We ran harmonic transition-state theory on RPBE//rev-vdW-DF2 on the reaction MoCp(CO)2(NO)* → Mo(CO)2(NO)* + (Cp)* on Mo(110) precovered with 4.6 NH per nm² (1.75 nm² cell) (remark: the barrier may be far too high, as the path may not begin at the reactant's lowest pose; DFT didn't follow the whole path; may be too fast, as any rise to the separated fragments isn't counted) and found that its log10 of the reactive sticking coefficient at 300 °C, neglecting site blocking by the layer is -6.8.

We ran transition-state theory on rev-vdW-DF2//r²SCAN+rVV10 on the reaction Zr-O-H* + Zr(NMe2)4 → Zr-O-Zr(NMe2)3* + HNMe2 (next cycle's ligand exchange; following O-H* + ZrCl4 → O-ZrCl3* + HCl and then O-ZrCl3* + H2O → O-ZrCl2(OH)* + HCl and then O-ZrCl2(OH)* + H2O → O-ZrCl(OH)2* + HCl and then O-ZrCl(OH)2* + H2O → O-Zr(OH)3* + HCl; the grafted Zr is bonded to one O and one OH of the surface) on α-cristobalite SiO$_{2}$(101) with a single-silanol density of 4.9 nm⁻² (1.63 nm² cell) (remark: r2SCAN+rVV10 missed its lab check on barriers; the products lie above the transition state) and found that its log10 of the rate constant (s⁻¹) for reaction from the adsorbed state at 100 °C is 11.4, its log10 of the rate constant (s⁻¹) for reaction from the adsorbed state at 200 °C is 11.5, its log10 of the rate constant (s⁻¹) for reaction from the adsorbed state at 300 °C is 11.6 and its log10 of the rate constant (s⁻¹) for reaction from the adsorbed state at 400 °C is 11.6.

We ran r²SCAN+rVV10 on XeF$_{2}$ on the hydroxylated (001) facet of monoclinic-phase HfO$_{2}$ bearing 7.6 bridging OH nm⁻² (coverage 0.95 per nm², intact) (remark: at best metastable, as a reacted form is lower in r2SCAN+rVV10) and found that its net Bader charge of the adsorbate is -0.01 e and its VL shift upon adsorption is -0.26 eV.

When the ligand-loss step in which adsorbed Al(CH$_{3}$CH(CH$_{2}$)CH$_{3}$)(EtCp) sheds its EtCp ring, which stays adsorbed, leaving Al(CH$_{3}$CH(CH$_{2}$)CH$_{3}$)*, on the RuAl(110) surface terminated by both Al and Ru is calculated with harmonic transition-state theory on RPBE//rev-vdW-DF2 (remark: an adsorbate's ring lies on the surface, and has nearly left its metal), the log10(k$_{f}$/s⁻¹) at 200 °C is 12.6, the log10(k$_{f}$/s⁻¹) at 300 °C is 12.7 and the log10(k$_{f}$/s⁻¹) at 400 °C is 12.7.

We ran HISS on an O vacancy near the interface of ZrO2/SiO2 on Si(001) (2.7 Å into the amorphous SiO2 from interface 3, the second interface of SiO2 with ZrO2, at a site bonded to 1 Si + 1 Zr) (remark: one site in one model; includes a wider rearrangement of the stack; the same calculation in HSE06 missed its lab check) and found that its +2/+1 trap level above the silicon valence band edge is 0.39 eV.

When a pair made of a Si substitutional on Al and an Y substitutional on Al in α-aluminum oxide (charge -1, atom: O with 2 Al at 1.73 to 1.74 Å and 1 Y at 2.15 Å, 2.1 Å from the defect) is calculated with r²SCAN ΔSCF (remark: such values missed their lab check), the O 1s binding energy shift with respect to the pristine bulk is -2.22 eV, the initial-state O 1s binding-energy shift with respect to the pristine crystal is -1.99 eV and the final-state contribution to the O 1s core-level shift relative to the perfect crystal is -0.23 eV.

When a 6-atom Au cluster on bare InP(110) (unreacted with the surface) is calculated with DFT-PBEsol (remark: the same calculation in r2SCAN+rVV10 missed its lab check; rests on an intact structure that is metastable against reacting with the surface; the flat form isn't level), the ΔE(upright or heaped − flat-lying) is 0.45 eV.

We ran HISS on a pair made of a substitutional Au impurity and the Li interstitial in diamond cubic silicon (net spin 3 μB at charge +1 and 2 μB at charge 0) (remark: the spin is unsure; such values missed their lab check) and found that its lattice relaxation energy in charge state +1, starting from the relaxed structure of charge state 0 is 0.11 eV, its Huang-Rhys parameter for charge state +1, from the relaxed geometry of charge state 0 is 4.2, its effective phonon energy at charge +1, +1/0 configuration coordinate is 26 meV, its lattice relaxation energy in charge state 0, starting from the relaxed structure of charge state +1 is 0.12 eV, its Huang-Rhys parameter for charge state 0, from the relaxed geometry of charge state +1 is 4.2 and its effective phonon energy at charge 0, +1/0 configuration coordinate is 27 meV.

We ran r²SCAN on r²SCAN+rVV10 geometries on a surface N atom (bonded to H and Si, and to Sb of the adsorbate; accepting an H bond from N, donating an H bond to N; level with the adsorbate-free surface's top heavy atom) beside the adsorbed product of the step N-H* + SbCl3 → N-SbCl2* + HCl on β-Si$_{3}$N$_{4}$ (0001) facet functionalized with NH$_{2}$ at 6.0/nm² and NH at 6.0/nm² (coverage 0.67 per nm²) (remark: the product may have lower forms; less sure, as electrons probably drifted into a level that the hole pulls down) and found that its Bader atomic charge q(N) in the core-hole final state, hole charge counted is -1.47 e.

We ran harmonic transition-state theory on r²SCAN+rVV10//rev-vdW-DF2 on the reaction HI* → H* + I* on Ru(0001) precovered with 1.9 chd per nm² (1.59 nm² cell, chd: 1,3-cyclohexadiene) (remark: the same calculation in rev-vdW-DF2 missed its lab check on clean surfaces' barriers; any barrier to entering the layer is left out; the saddle is mainly another motion than the bond's breaking) and found that its log10 of the reactive sticking coefficient at 300 °C, neglecting site blocking by the layer is 0.0.

We ran DFT-r2SCAN on Be on Ga's site next to Cl on O's site in beta-Ga2O3 (C2/m) (charge +2, on the O site with 3 Ga at 1.84 to 1.94 Å and the Ga site with 4 O at 1.84 to 1.87 Å) (remark: such values missed their lab check, which had only other elements; the ground state's spin is unsure) and found that its Ga 2p binding energy shift relative to defect-free bulk in the initial-state approximation (single atom 2.8 Å from the defect centre) is 0.58 eV, its Ga 2p binding energy shift relative to defect-free bulk in the initial-state approximation (single atom 3.0 Å from the defect centre) is 1.05 eV, its Ga 2p binding energy shift relative to defect-free bulk in the initial-state approximation (single atom 3.2 Å from the defect centre) is 1.17 eV, its Ga 2p binding energy shift relative to defect-free bulk in the initial-state approximation (single atom 3.4 Å from the defect centre) is 1.18 eV, its Ga 2p binding energy shift relative to defect-free bulk in the initial-state approximation (single atom 4.0 Å from the defect centre) is 1.24 eV and its Ga 2p binding energy shift relative to defect-free bulk in the initial-state approximation (single atom 4.3 Å from the defect centre) is 1.08 eV.

When the N interstitial in monoclinic zirconium dioxide (#14) (net spin 0 μB at charge +1 and 1 μB at charge 0, in a metastable form at charge +1) is calculated with HISS + one-dimensional multiphonon theory with HSE06 coupling (remark: a lower electronic state was found; one charge is never the lowest (negative U); the carrier changes its orbital on the way; one vibration describes it poorly; from an extrapolated curve; other routes probably dominate; such values missed their lab check badly, and real capture can be far faster), the direct multiphonon electron capture cross-section at 300 K, charge state +1 is 1.3e-22 cm².

We ran DD-r²SCAN on an oxygen–zirconium divacancy in HZO (#7) (on the O site with 1 Hf + 2 Zr neighbours at a mean 2.11 Å, net spin 1 μB at charge -1 and 0 μB at charge -2) (remark: one charge is never the lowest (negative U)) and found that its ΔQ in the one-dimensional configuration coordinate diagram (-1/-2) is 3.45 amu^½ Å and its peak atomic displacement for the -1/-2 charge-state pair is 0.27 Å.

We ran ωB97X-D3(BJ) on an intermediate of the gas-phase ligand exchange Ta((CH3)3CN)(N(CH3)2)3 + SiH2Cl2 → Ta((CH3)3CN)(N(CH3)2)2Cl + SiH2ClN(CH3)2 (singlet, with both the old and the new bonds) and found that its Si–N separation for the bond created by the reaction is 1.95 Å and its MBO of the Si–N bond that forms in the reaction is 0.66.

When a periodically ordered alloy containing 1 Sn_Ge per 8 Ge lattice sites in germanium (#227) (neutral Ge7Sn cell of symmetry P-43m, in shear on (111) along [11-2], other stresses relaxed) is calculated with DFT-r2SCAN, the τ$_{true}$ at shear strain γ = 1.4% is 0.55 GPa, the τ$_{true}$ at shear strain γ = 3.5% is 1.33 GPa, the τ$_{true}$ at shear strain γ = 7% is 2.51 GPa, the τ$_{true}$ at shear strain γ = 10.5% is 3.47 GPa, the τ$_{true}$ at shear strain γ = 14% is 4.23 GPa and the τ$_{true}$ at shear strain γ = 17.5% is 4.82 GPa.

We ran TASK on interstitial O near the interface of amorphous Al2O3 on amorphous In3GaZn2O8 (2.7 Å into the amorphous In3GaZn2O8 from interface 1, bonded to 1 In + 1 O + 1 Zn at charge +1, bonded to 2 Ga + 1 In at charge -2) (remark: one site in one model; one charge is only metastable; the glass itself may hold the carrier; not converged with the cell's size; the same calculation in HSE06 missed its lab check) and found that its -1/-2 CTL referenced to the VBM of amorphous In$_{3}$GaZn$_{2}$O$_{8}$ is -0.07 eV.

When the fragmentation of adsorbed SiH$_{3}$Cl into adsorbed SiH$_{3}$ and one chlorine adatom on the Si-terminated (111) face of C54 TiSi$_{2}$ precovered with fluorine at an areal density of 15.4 atoms/nm² (1.36 nm² cell) is calculated with r²SCAN+rVV10//rev-vdW-DF2 (remark: the same calculation in rev-vdW-DF2 missed its lab check on clean surfaces' barriers; the layer has a lower arrangement that the search missed; the barrier may be too high, as the path starts above the reactants' lowest state; the surface itself rearranges; counts from the reactant's rearranged layer; the top may be too high, as its layer is in a higher form than the reactant's; may include a further rebuilding of the surface; it binds differently on the clean surface), the transition-state destabilization relative to the clean surface, both energies referenced to the gas (positive = less stable) is 1.86 eV.

We ran HSE06 ΔSCF on r²SCAN geometries on a pair made of a Be substitutional on Al and a Ga substitutional on Al in wurtzite aluminum nitride (charge -1, atom: Ga with 4 N at 1.93 to 1.97 Å, part of the defect) (remark: such values missed their lab check, which had only other elements) and found that its Ga 2p XPS chemical shift vs. Ga on the Al site (q = 0) is -0.59 eV.

We ran r²SCAN ΔSCF on an O atom (neighbours Zn at 1.98 Å (which has 4 O), In at 2.18 Å (5 O), In at 2.23 Å (6 O), Zn at 2.24 Å (3 O); 3.2 Å from the defect) at an O vacancy (charge 0; the missing O was bonded to 3 Zn; nearest metals Zn at 1.5 Å, Zn at 1.7 Å, Zn at 1.7 Å, Zn at 2.9 Å and Zn at 3.2 Å) in amorphous In-Zn oxide (In:Zn = 1:2) (remark: not checked against measurements; a learned potential made the glass) and found that its oxygen 1s core-level binding energy minus its mean value in the film without defects is -0.11 eV.